Calculated properties

formula & functional & remark & transition-state energy for permeation relative to the free atom [eV] & energy relative to an adatom on the pristine sheet, at the transition state for passing through [eV] \\
\hline
one B guest atom on free-standing monolayer 1H-WSe$_{2}$ with a top-and-bottom pair of V_Se (closest possible) & r2SCAN+rVV10 & r2SCAN+rVV10 missed the one such barrier measured; bonds of the sheet break open & -5.28 & -3.23 \\